{"compound": "Sc5ZrZn6", "space_group": "Cmmm", "method": "r2SCAN", "zz component of the Zr electric-field-gradient tensor in its principal axis system [×10²¹ V/m²]": 1.37, "Zr quadrupolar asymmetry parameter η_Q": 0.61, "size of the Zr NMR quadrupolar coupling C_Q [MHz]": 5.84, "frequency of the uppermost Zr NQR line [MHz]": 1.65}
{"compound": "Mg2NiIrAs2", "space_group": "Ibam, No. 72", "method": "r2SCAN", "calculated bandgap energy [eV]": 0.0}
{"compound": "Pd2Ag5Au4", "space_group": "P2/m, No. 10", "method": "r2SCAN", "Bader partial charge averaged over Pd sites [e]": -0.02, "Bader partial charge averaged over Ag sites [e]": 0.18, "Bader partial charge averaged over Au sites [e]": -0.22}
{"compound": "Mn2Pd3O8", "space_group": "C2/m, No. 12", "method": "r²SCAN+U shifted to the HSE06 gap", "RI at 589 nm (along b)": 3.33, "refractive index at 32° from [001] at a wavelength of 589 nm": 3.36, "refractive index at 589 nm in a direction 46° from the a axis": 3.86}
{"compound": "MgAu4ZnAl2", "space_group": "R-3m, No. 166", "method": "r2SCAN", "mean Bader atomic volume of magnesium [Å³]": 5.3, "mean Bader atomic volume of gold [Å³]": 24.4, "mean Bader atomic volume of zinc [Å³]": 11.3, "mean Bader atomic volume of aluminum [Å³]": 7.9}
{"compound": "Rb3Ce2NpS6", "space_group": "C2/m, No. 12", "method": "r²SCAN+rVV10", "onset of opposite-spin states below the top of the valence band [eV]": 2.18, "CBM offset between the two spin channels [eV]": 0.26}
{"compound": "Ru4AuAl5", "space_group": "P4/mmm", "method": "r2SCAN", "abs. cross section per particle volume (small sphere in water, 400–700 nm) [μm²/μm³]": 20, "abs. cross section per particle volume (small sphere in water, 700–1350 nm) [μm²/μm³]": 9.5}
{"compound": "Cs2Cu3CoF12", "space_group": "P1", "method": "r²SCAN+U", "mean Bader atomic volume of cesium [Å³]": 36.7, "mean Bader atomic volume of copper [Å³]": 8.1, "mean Bader atomic volume of cobalt [Å³]": 7.2, "mean Bader atomic volume of fluorine [Å³]": 13.9}
{"compound": "NbFe4Ir", "space_group": "F-43m, No. 216", "method": "r2SCAN", "shortest Fe–Fe distance [Å]": 2.39, "closest Fe–Ir contact distance [Å]": 2.81, "closest Nb–Fe contact distance [Å]": 2.81}
{"compound": "Nb2Ni2Pd", "space_group": "P4/mbm, No. 127", "method": "r2SCAN", "bulk modulus B_0 [GPa]": 216}
{"compound": "Mg6Ag10In", "space_group": "P-31m, No. 162", "method": "r2SCAN", "closest Mg–Ag contact distance [Å]": 2.76, "shortest Ag–Ag distance [Å]": 2.82, "closest Ag–In contact distance [Å]": 3.01}
{"compound": "CsNaCeSe3", "space_group": "P21/m, No. 11", "method": "r²SCAN+rVV10", "electron m* (∥ b) [m_0]": 40}